an N vacancy near the interface of Si3N4 on Si(111), 0.8 Å into the amorphous Si3N4 from interface 1, at a site bonded to 3 Si
functional: TASK
remark: one site in one model; one charge is only metastable; the same calculation in HSE06 missed its lab check
transition level above valence band of Si (+1/0): 1.04 eV

near-interface oxygen interstitial in SiO2/Si(001) model 2, 5.7 Å from interface 2 on the a-SiO2 side, q = 0: 1 O + 1 Si neighbours, q = -2: 2 Si neighbours
functional: TASK
remark: one site in one model; a metastable level in HSE06; the same calculation in HSE06 missed its lab check
transition level above valence band of Si (0/-1): 0.11 eV
transition level above valence band of Si (-1/-2): 0.03 eV

O-vacancy–2F complex near the interface of a Si4O5N2 overlayer on Si(001), distance from interface 2 into the Si: 0.6 Å
functional: DFT (r2SCAN)
remark: one site in one model; one charge is only metastable; the same calculation in HSE06 missed its lab check
transition level above valence band of Si (+1/0): -0.59 eV

interstitial O atom near the interface of a HfO2 layer on Si(001), 0.5 Å into the amorphous HfO2 from interface 1, the upper (001) face of Si against HfO2, bonded to 1 Hf + 2 Si at charge 0, bonded to 1 Hf + 1 Si at charge -2
functional: HISS
remark: one site in one model; one charge is only metastable; its rebonding leaves an atom further out short of a bond; the defect moves or rebonds away from this site; not converged with the cell's size; the same calculation in HSE06 missed its lab check
transition level above valence band of Si (0/-1): 4.42 eV

interstitial O near the interfaces of the HfO2/SiO2/Si(110) structure, 1.1 Å into the amorphous HfO2 from interface 3, the second interface of SiO2 with HfO2, bonded to 3 Hf + 1 O at charge 0, bonded to 2 Hf at charge -2
functional: hybrid DFT (HSE06)
remark: one site in one model; one charge is only metastable; its depth differs with its charge; this method missed its lab check
transition level above valence band of Si (-1/-2): -0.66 eV
transition level below conduction band of Si (-1/-2): 1.79 eV
transition level above valence band of amorphous HfO2 (-1/-2): 1.96 eV
transition level below conduction band of amorphous HfO2 (-1/-2): 3.59 eV
transition level above valence band of amorphous SiO2 (-1/-2): 2.58 eV
transition level below conduction band of amorphous SiO2 (-1/-2): 4.89 eV